Q: What does MACE-MPA-0 (machine-learned potential) give for Cd1 Ga2 Hf1 in P4/mmm, #123 (in the unit cell of HfZnGa₂)?
A: The C44 is 94.48 GPa, the ν_VRH is 0.314, the longitudinal wave velocity of the polycrystalline aggregate is 5.293 km s⁻¹, the polycrystalline shear wave velocity is 2.754 km s⁻¹ and the Debye characteristic temperature from elastic data is 360.1 K.